Computed values

We ran RPBE on r²SCAN+rVV10 geometries on a shorted capacitor of polar (Pca21) HfO2 (001) between W(110) electrodes (8 cation planes thick, bcc W strained to fit the film, abrupt single-domain model, polarization counted from cubic fluorite, with 1/2 O removed and 1/2 N added for each outermost cation at its top interface, polarized toward the top interface) (remark: the same calculation in HSE06 missed its lab check) and found that its electron barrier (interface that the polarization points away from) is 1.58 eV, its electron barrier (interface that the polarization points toward) is 1.28 eV, its hole barrier (interface that the polarization points away from) is 2.97 eV and its hole barrier (interface that the polarization points toward) is 3.27 eV.

We ran RPBE on r²SCAN+rVV10 geometries on polar o-phase (Pca21) Hf0.5Zr0.5O2(001) with RuAl(110) top and bottom contacts shorted together (8 cation planes thick, ordered alloy, CsCl-type RuAl strained to fit the film, abrupt single-domain model, polarization counted from cubic fluorite, with 1 O removed for each outermost cation at its top interface, polarized toward the top interface) (remark: the same calculation in HSE06 missed its lab check; a band edge may be pinned at the Fermi level) and found that its electron barrier (interface that the polarization points away from) is 1.25 eV, its electron barrier (interface that the polarization points toward) is 0.29 eV, its hole barrier (interface that the polarization points away from) is 2.87 eV and its hole barrier (interface that the polarization points toward) is 3.82 eV.

We ran r²SCAN+rVV10 on an MFM capacitor at 0 V (ferroelectric: Pca21 Hf0.5Zr0.5O2 (111), both electrodes: Pt (111)) (6 cation planes thick, ordered alloy, fcc Pt strained to fit the film, abrupt single-domain model, polarization counted from cubic fluorite, with 1/2 H added for each outermost cation at its top interface, polarized toward the top interface) (remark: the same calculation in HSE06 missed its lab check; an electrode reconstructed) and found that its electron barrier (interface that the polarization points away from) is 2.39 eV, its electron barrier (interface that the polarization points toward) is 2.15 eV, its hole barrier (interface that the polarization points away from) is 2.20 eV and its hole barrier (interface that the polarization points toward) is 2.43 eV.

When an MFM capacitor at V = 0 (film: Pca21 Hf0.5Zr0.5O2 (001), both electrodes: Mo (110)) (8 cation layers thick, ordered cation sublattice, bcc Mo matched to the film's in-plane cell, single-domain model with abrupt interfaces, polarization taken relative to cubic fluorite, Ta-substituted first electrode plane at the top interface, polarization pointing away from that interface) is calculated with RPBE on r²SCAN+rVV10 geometries (remark: the same calculation in HSE06 missed its lab check), the electron barrier (interface that the polarization points away from) is 1.14 eV, the electron barrier (interface that the polarization points toward) is 1.33 eV, the hole barrier (interface that the polarization points away from) is 3.02 eV and the hole barrier (interface that the polarization points toward) is 2.83 eV.